First-principles data

Cd2Hg6SeSTe6 [R3m] was studied in PBEsol, where its volume per atom equals 32.6 Å³ per atom.